Calculated properties

G0W0 from r²SCAN + r²SCAN+rVV10 relaxation energies predicts that a tungsten interstitial defect in antimonselite (antimony selenide) (remark: a lower state may be missing; spin-orbit coupling matters here, and is left out; less sure for a partly filled d or f shell; a charge may not be stable; not converged with the cell's size; not checked against measurements) has a (-4/-3) transition level above the valence band of 1.18 eV.